[r2SCAN+rVV10] amorphous SiO2 network, one CO2 molecule, at one cell's bottleneck, in a ring of 9 Si and 9 O atoms, centred 2.4 Å from the nearest atom of the undisturbed glass, closest contact C to O 2.53 Å (remark: not checked against measurements; a learned potential made the glass): gas permeation barrier, taken as the maximum insertion energy along the easiest path through the glass with respect to the free gas = -0.11 eV, overall diffusion barrier along the optimal minimum-energy path (MEP) through the glass, referenced to the lowest-energy site = 0.35 eV, zero-point energy (ZPE) correction to the energy barrier for permeation = 0.03 eV